Computed values

Task: estimate the DFT-PBEsol result for Na2CdCl4 (space group C2/m).
Answer: electron effective mass 0.38 m₀

Q: What does GLLB-SC give for RhC$_{6}$N$_{6}$H$_{3}$ (space group No. 162) (+2.4% (0001) biaxial strain, out-of-plane dimension fixed) (remark: doubtful)?
A: The electron effective mass is 1.88 m₀.

Task: estimate the DFT (r2SCAN) result for 15R-SiC (space group No. 160) (uniaxial [1$\bar{1}$00] strain of +0.8%).
Answer: electron effective mass 0.35 m₀
Measurements on unstrained SiC (15R, R3m) find an electron mass of 1 m_e.

Task: estimate the SG4 result for AuAgSiSSe$_{2}$ (space group No. 4).
Answer: electron effective mass 1.50 m₀

Task: estimate the SCAN+rVV10 result for Sn$_{3}$Cl$_{4}$Br$_{2}$ (space group No. 164).
Answer: electron effective mass 0.63 m₀

Q: What does r2SCAN+D3(BJ)-ATM give for C$_{18}$H$_{10}$Cl$_{2}$ (space group No. 2) (under 1 GPa) (remark: doubtful)?
A: The electron effective mass is 4.35 m₀.

Q: What does DFT (LDA) give for ScCsTe$_{2}$ (space group No. 194) (lattice fixed to that of RbScTe$_{2}$)?
A: The electron effective mass is 0.46 m₀.

Q: What does DFT (r2SCAN) give for PdSrF$_{6}$ (space group No. 166) (remark: doubtful)?
A: The electron effective mass is 1.52 m₀.

Q: What does r2SCAN+D3(BJ) give for CsGeO6Cl (space group P312) (-1.6% uniaxial strain along [11-20])?
A: The electron effective mass is 0.72 m₀.

Q: What does vdW-DF2 give for ZnPb$_{5}$Se$_{6}$ (space group No. 12) (remark: doubtful)?
A: The electron effective mass is 0.19 m₀.

Q: What does DFT (r2SCAN) give for TlK$_{2}$PO$_{4}$ (space group No. 44) ((001) plane strained biaxially by -1.5%)?
A: The electron effective mass is 1.10 m₀.

Task: estimate the rev-vdW-DF2 result for Mo$_{3}$WS$_{6}$Se$_{2}$ (space group No. 44) (under 0.5 GPa) (remark: doubtful).
Answer: electron effective mass 0.68 m₀

Task: estimate the SCAN result for TiBr2I2 (space group Cmmm) (+5.4% shear strain between [001] and [100]) (remark: doubtful).
Answer: electron effective mass 0.63 m₀

Q: What does DFT-PBEsol give for Zn$_{2}$CdMgO$_{4}$ (space group No. 160) (+3% (11$\bar{2}$0) biaxial strain, out-of-plane dimension fixed) (remark: doubtful: the gap is so narrow that the bands may be inverted)?
A: The electron effective mass is 0.11 m₀.

Q: What does TPSS give for WMoCd$_{2}$O$_{8}$ (space group No. 82)?
A: The electron effective mass is 0.83 m₀.

Q: What does HISS give for C$_{14}$H$_{24}$Pb$_{2}$ (space group No. 12) (remark: doubtful)?
A: The electron effective mass is 2.42 m₀.

Task: estimate the rVV10 result for C$_{8}$H$_{5}$ClN$_{4}$ (space group No. 2) (under 3 GPa).
Answer: electron effective mass 1.21 m₀

Task: estimate the DFT (r2SCAN) result for TiCs$_{2}$F$_{2}$I$_{4}$ (space group No. 12) (remark: doubtful).
Answer: electron effective mass 2.14 m₀

Task: estimate the DFT-PBEsol result for SnGe4Se3Te2 (space group I4mm) (+2% biaxial strain in the (110) plane, other dimensions held) (remark: doubtful: the gap is so narrow that the bands may be inverted).
Answer: electron effective mass 0.14 m₀

Q: What does AM05 give for CdLiAgSiS$_{4}$ (space group No. 82)?
A: The electron effective mass is 0.27 m₀.

Q: What does hybrid DFT (HSE06) give for CdBa$_{2}$SeO$_{6}$ (space group No. 225)?
A: The electron effective mass is 0.24 m₀.

Task: estimate the mTASK result for GaScBr$_{6}$ (space group No. 225).
Answer: electron effective mass 0.43 m₀

Task: estimate the rVV10 result for C$_{12}$H$_{32}$N$_{2}$O$_{9}$ (space group No. 5) (remark: doubtful).
Answer: electron effective mass 6.18 m₀

Q: What does rVV10 give for Hf3Fe4Sn (space group R-3m) (remark: doubtful: the gap is so narrow that the bands may be inverted)?
A: The electron effective mass is 0.21 m₀.